{"formula": "isolated Cu⁰–Pb⁰ atom pair", "case": "lowest-energy electronic solution found, classical scattering integral over the repulsive part of the pair potential, energy as ECM", "xc": "scalar-relativistic MP2", "remark": "not checked against measurements", "momentum-transfer cross section (at 100 eV) [Å²]": 4.71, "momentum-transfer cross section (at 300 eV) [Å²]": 3.08}
{"formula": "native oxide of tungsten, modeled as amorphous WO3 with 4.1 OH per nm²", "case": "reaction O-H* + SiMe3(NMe2) → O-SiMe3* + HNMe2 (SiMe3(NMe2) = (dimethylamino)trimethylsilane), lateral cell area 1.46 nm², under 10 Pa of gas", "xc": "transition-state theory on rev-vdW-DF2//r2SCAN+rVV10", "remark": "this method missed its lab check on sticking probabilities; a higher saddle may lie on the way; a lower path may exist; no saddle was found; one patch of a glass that a learned potential made; with estimated vibrations", "log10 of the reaction probability per collision (250 °C)": -0.3}
{"formula": "bare W(110) vs. amorphous Si3N4, NH2 and NH densities 4.3 and 4.3 nm⁻²", "case": "initial uptake of tetrakis(dimethylamido)hafnium after the inhibitor butyl(dimethylamino)dimethylsilane (100 Pa; a layer with a one-molecule gap in each cell wherever it stays), 10 Pa precursor partial pressure", "xc": "transition-state theory on r2SCAN+rVV10 (no better than guessing on published processes)", "remark": "this method missed its lab check on sticking probabilities; first steps on ideal surfaces, not a film's selectivity; one patch of a glass that a learned potential made; the slab has a lower form; this approach missed its lab check on selectivity; uptake on W(110) is rough", "log10 of the uptake rate on W(110) over that on Si3N4 (150 °C)": -2.8}
{"formula": "dissociative electron attachment to gas-phase OsOF3 yielding F⁻ and OsOF2", "xc": "ωB97M-V//ωB97X-D3(BJ)", "remark": "not checked against measurements", "thermochemical threshold energy at 0 K [eV]": 0.14}
{"formula": "Si0.5Ge0.5(100)-(2×1), with one Cl on each dimer atom, after replacing 6.5 Cl per nm² by F", "case": "reaction Cl(surface) + HF(g) → F(surface) + HCl(g), cell area 1.23 nm²", "xc": "RPA@PBEsol//r2SCAN+rVV10", "remark": "r2SCAN+rVV10 missed its lab check on metals; a rebuilt layer, which a real surface needn't reach; one random arrangement of the alloy", "mean reaction energy (from zero up to this coverage) [eV]": -0.09}
{"formula": "single Cl-for-O substitution in an amorphous oxide with cation composition In:Ga:Zn = 1:4:1", "case": "threefold O site in the pristine host, with Ga at 1.91 Å, Zn at 1.92 Å and In at 2.44 Å", "xc": "r²SCAN", "remark": "a learned potential made the glass; not checked against measurements; one site in one model; includes a lasting rearrangement of the glass", "transition level below conduction band (+1/-1) [eV]": -1.21}
{"formula": "4H-SiC(0001), with one OH on each top Si atom", "case": "reaction O-H* + Hf(NMe2)4 → O-Hf(NMe2)3* + HNMe2 (first ligand exchange), surface supercell of 0.98 nm²", "xc": "r2SCAN+rVV10", "remark": "this method missed its lab check on barriers; a barrierless path may exist; a lower path may exist; on the hexagonally stacked one of this polytype's two terraces; other bonds change too", "reverse barrier (from the adsorbed products) [eV]": 1.20}
{"formula": "In2O3 in non-crystalline form", "case": "reaction In-O + HF → In-F + H-O of one molecule with one In-O bond, for one 2.14 Å In–O linkage taken as typical, its attacked In starting with 6 bonds to O and its outgoing O with 3 to In at 100° and 118° to the linkage, once the molecule has reacted", "xc": "r2SCAN+rVV10", "remark": "a learned potential made the glass; other bonds change too; the molecule falls apart with no barrier; the attacked bond doesn't fully break", "distance from the attacked In to the leaving O [Å]": 2.21, "distance from the attacked In to the molecule's F [Å]": 2.47, "distance from the molecule's F to the transferred H [Å]": 2.51, "distance from the leaving O to the transferred H [Å]": 1.02}
{"formula": "amorphous indium gallium zinc oxide with an atomic ratio of In:Ga:Zn = 4:1:1", "case": "O atom (bonded to 1 In and 3 Zn at 1.96 to 2.35 Å), quenched, defect-free, sample ID 3", "xc": "LAK on r2SCAN geometries", "remark": "such values missed their lab check; a learned potential made the glass", "quadrupole coupling C_Q of ¹⁷O [MHz]": 1.64}
{"formula": "Al(CH3)2* + RuCl4* -> Al(CH3)2Cl* + RuCl3* on Al-terminated RuAl (100)", "xc": "rev-vdW-DF2", "remark": "this method puts whole depositions too far uphill; a bond is so stretched that an adsorbate may be little more than its pieces", "reaction energy (each species adsorbed separately) [eV]": -0.76}
{"formula": "α-cristobalite SiO2(101) with 4.9 single silanols per nm²", "case": "N atom (in C10H31N5Ta; bonded to 2 C and Ta; one of 4 alike) of reacted Ta(NMe2)5 (turned into C10H31N5Ta (with H from the slab, on O)), coverage 0.61 per nm²", "xc": "r2SCAN on r2SCAN+rVV10 geometries", "remark": "other products may be lower", "Bader charge of N (ground state) [e]": -1.26, "Bader charge of N (with the core hole, counting its charge) [e]": -1.19, "adsorbate's gain of Bader electrons with the core hole (which overstates the charge transfer)": 0.13, "range of the initial-state N 1s shifts over the like atoms (highest less lowest) [eV]": 0.28}
{"formula": "reaction Ta((CH3)3CN)(N(CH3)2)(NH2)* → Ta((CH3)3CN)(NH2)* + N(CH3)2* on N-terminated ε-TaN(10-11)", "xc": "RPBE//rev-vdW-DF2", "activation barrier from the adsorbed reactant [eV]": 1.08}
{"formula": "hydrogenated amorphous SiCN with 39 atomic percent hydrogen (simulated as Si36N22C28H54)", "case": "reaction Si-C + H2O → Si-OH + H-C of one molecule with one Si-C bond, a single typical 1.89 Å bond between the attacked Si (bound to 3 N, 1 C) and the leaving C (bound to 2 H, 2 Si, angles to the bond 107°, 110°, 115°)", "xc": "PBE0-D3(BJ) on r2SCAN+rVV10 geometries", "remark": "the same calculation in r2SCAN+rVV10 missed its lab check on reaction energies; the glass is a bond-switching model", "reaction energy (from the free gas and the empty glass, negative if favourable) [eV]": 0.18}
{"formula": "interstitial H near the interface of amorphous HfO2 on amorphous SiO2", "case": "4.0 Å into the amorphous HfO2 from interface 2, bonded to 1 O at charge +1, bonded to 3 Hf at charge -1", "xc": "HSE06", "remark": "one site in one model; a metastable level; the H stays a proton, with its electrons on the stack's own atoms; not converged with the cell's size; this method missed its lab check", "transition level above valence band of amorphous HfO2 (+1/0) [eV]": 5.01, "transition level below conduction band of amorphous HfO2 (+1/0) [eV]": 0.54, "transition level above valence band of amorphous SiO2 (+1/0) [eV]": 5.54, "transition level below conduction band of amorphous SiO2 (+1/0) [eV]": 1.93}
{"formula": "beta-silicon nitride", "sg": "P6_3/m", "case": "point defect Fe_i, M_tot = 3 μ_B at q = -1, M_tot = 2 μ_B at q = -2, metastable state at q = -1", "xc": "HSE06", "remark": "such energies were too low in their lab check", "vertical emission energy if radiative (electron capture at charge -1) [eV]": 0.17, "vertical photoionization energy (electron release from charge -2) [eV]": 2.67, "vertical emission energy if radiative (hole capture at charge -2) [eV]": 3.10, "vertical photoionization energy (hole release from charge -1) [eV]": 5.60}
{"formula": "Al(CH3)I2 adsorbed on Al-terminated γ-TiAl(110)", "xc": "detailed balance with unit sticking on optB88-vdW//rev-vdW-DF2", "remark": "the same calculation in rev-vdW-DF2 missed its lab check on binding energies; some starts fell apart, so it may be short-lived", "log10 of the desorption rate constant in s⁻¹ (200 °C)": -2.0, "log10 of the desorption rate constant in s⁻¹ (300 °C)": 1.3, "log10 of the desorption rate constant in s⁻¹ (400 °C)": 3.7}
{"formula": "oxidation of the Si–H bond in the silicon cluster model SiH2(SiH3)–H by aqueous H2O2", "case": "oxidation in a single elementary step, 1 molar etchant, 3 more waters included explicitly", "xc": "ωB97M-V/C-PCM//B3LYP-D4", "remark": "this method missed its lab check; the change with temperature is unreliable", "log10 of the Eyring rate per bond in s⁻¹ (80 °C, 1 mol/L of etchant)": -10.4}
{"formula": "unsupported MgO(110) film (NaCl structure, Fm-3m, 10 cation layers)", "case": "2×2 slab, coverage of 2 NH3 per 50 Å² on each face", "xc": "r2SCAN+rVV10", "remark": "not checked against measurements", "surface stress along the cell's 5.92 Å edge (positive if tensile) [N/m]": -2.80, "surface stress perpendicular to the cell's 5.92 Å edge (positive if tensile) [N/m]": 0.48, "magnitude of the shear surface stress along the cell's 5.92 Å edge [N/m]": 0.00}
{"formula": "CH2CH–MoSi2(110) adsorption system (tetragonal substrate, molybdenum/silicon surface termination)", "xc": "optB88-vdW//rev-vdW-DF2", "remark": "the same calculation in rev-vdW-DF2 missed its lab check", "formation energy (against CH4(g) and H2(g)) [eV]": 1.56}
{"formula": "the coincidence interface of tetragonal MoSi2(110) with Si-terminated 3C-SiC(111)", "case": "matched at 4:9 surface cells, rotated by 0.1°, SiC strained by -2% and -2.3%", "xc": "r²SCAN", "remark": "not checked against measurements; an idealized interface", "work of cleaving inside the MoSi2, leaving its interfacial layer attached [J/m²]": 4.05}
{"formula": "an isolated pair of neutral Mn and Zr atoms", "case": "lowest electronic state found, spin-unrestricted", "xc": "scalar-relativistic r2SCAN", "expectation value of S² (0.25 Å apart)": 0.76, "expectation value of S² (0.3 Å apart)": 3.76, "expectation value of S² (0.35 Å apart)": 3.76, "expectation value of S² (0.4 Å apart)": 3.76, "expectation value of S² (0.45 Å apart)": 3.76, "expectation value of S² (0.5 Å apart)": 0.85}
{"formula": "zirconium", "sg": "P6_3/mmc", "case": "vacancy-mediated Co diffusion, substitutional on the Zr site, paired with V_Zr", "xc": "r²SCAN", "remark": "not checked against measurements; a lower path may be missing", "migration barrier (in all three dimensions) [eV]": 0.85, "top of the highest hop in which the guest moves (above the lowest guest-vacancy pair) [eV]": 0.85}
{"formula": "interstitial H in the Si3N4/Si(001) interface region", "case": "depth of 1.5 Å in amorphous Si3N4 from interface 1, 1 N neighbor(s) in charge state +1, 1 Si neighbor(s) in charge state -1", "xc": "HSE06", "remark": "one site in one model; this method missed its lab check; includes rebonding", "mass-weighted displacement ΔQ between the charge states (+1/-1) [amu^½ Å]": 4.7}
{"formula": "gas-phase reaction TaI5 + NH3 → TaI4(NH2) + HI", "xc": "ωB97M(2)//ωB97M-V", "remark": "not checked against measurements; the barrier from the reactants' complex may be much higher", "activation enthalpy at 298 K (one step, from separated reactants) [kJ/mol]": 34.1}
{"formula": "amorphous HfO2 with 6.7 OH per nm²", "case": "reaction O-H* + GeH4 → O-GeH3* + H2, 1.19 nm² cell", "xc": "ωB97M-V//r2SCAN+rVV10", "remark": "r2SCAN+rVV10 missed its lab check on barriers; one patch of a glass that a learned potential made", "activation barrier (from the adsorbed state) [eV]": 1.61, "transition-state energy (relative to the separated reactants) [eV]": 1.15}
{"formula": "tetragonal (P42/nmc) Hf0.5Zr0.5O2 co-doped with 6.25 at.% La and 6.25 at.% Ta (cation basis)", "case": "zero external stress, random alloy modelled by one Hf14Zr14La2Ta2O64 SQS", "xc": "r²SCAN", "remark": "not checked against measurements", "shortest edge of the pseudocubic cell [Å]": 5.111, "middle edge of the pseudocubic cell [Å]": 5.125, "longest edge of the pseudocubic cell [Å]": 5.237}
{"formula": "product complex of the gas-phase silylation Pt(acac)2 + SiH4 → Pt(SiH3)(acac) + Hacac", "case": "singlet; Hacac: acetylacetone (enol), acac: acetylacetonate", "xc": "ωB97M-V//ωB97X-D3(BJ)", "remark": "not checked against measurements", "enthalpy at 298 K relative to the separated reactants [kJ/mol]": -6.9}
{"formula": "amorphous indium gallium zinc oxide with an atomic ratio of In:Ga:Zn = 2:1:3", "case": "O atom (neighbours Zn at 1.94 Å (which has 4 O), Zn at 1.99 Å (4 O), In at 2.10 Å (6 O), In at 2.25 Å (5 O); 2.75 Å from the defect) at an O vacancy holding one H (charge -1; as H on metal; the missing O was bonded to 2 In and 1 Zn; nearest metals Zn at 1.8 Å, In at 2.1 Å, In at 2.3 Å, In at 3.3 Å and In at 3.4 Å)", "xc": "HSE06 on r2SCAN geometries", "remark": "such values missed their lab check; a learned potential made the glass; metals trap two of the electrons, and in HSE06 such forms are almost never as stable as charge +1; includes a lasting rearrangement of the glass", "quadrupole coupling C_Q of ¹⁷O [MHz]": -2.30, "field-gradient asymmetry η": 0.37}
{"formula": "zirconium adatom on free-standing single-layer 1T-ZrS2", "xc": "HSE06", "remark": "the spin is unsure; such sites, shapes and spins missed their lab check", "net spin moment (charge +2) [μB]": 2, "net spin moment (charge 0) [μB]": 2}
{"formula": "the gas-phase oxidative addition MoCp2 + HI → MoHCp2I", "xc": "PBE0-D3(BJ)//ωB97X-D3(BJ)", "remark": "the same calculation in ωB97M-V missed its lab check on transition metals' reaction enthalpies", "reaction enthalpy at 298 K [kJ/mol]": -190.9}
{"formula": "gaseous RuO2Br2", "case": "name: dibromodioxoruthenium", "xc": "ωB97M-V//ωB97X-D3(BJ)", "electronic energy of the triplet relative to the singlet [eV]": 0.47}
{"formula": "monoclinic P21/c Hf0.5Zr0.5O2 doped with 6.25% Ti on the cation sites", "case": "zero external stress, random alloy modelled by one Hf15Zr15Ti2O64 SQS", "xc": "LDA", "remark": "not checked against measurements", "mean optical permittivity": 5.28}